{"formula": "purple plague", "sg": "Fm3̄m, no. 225", "case": "V_Au–Ar complex, Ar in 8-fold Al coordination", "xc": "r²SCAN+rVV10 on rescaled r²SCAN geometries", "remark": "not checked against measurements", "vacancy trapping energy of interstitial argon neglecting zero-point energy (positive when trapping is favorable) [eV]": 2.42, "Ar–vacancy binding energy (relative to interstitial Ar, positive for attraction, with r2SCAN ZPE correction) [eV]": 2.43}
{"formula": "tantalum nitride", "sg": "P6̄2m, no. 189", "case": "V_Ta–Ar complex, lowest-energy Ta site, Ar coordinated by 3 N and 1 Ta", "xc": "PBEsol on rescaled r²SCAN geometries", "remark": "not checked against measurements; the small cell strains the interstitial, raising its energy; includes the vacancy's move to another kind of site", "vacancy trapping energy of interstitial argon neglecting zero-point energy (positive when trapping is favorable) [eV]": 7.26, "Ar–vacancy binding energy (relative to interstitial Ar, positive for attraction, with r2SCAN ZPE correction) [eV]": 7.29}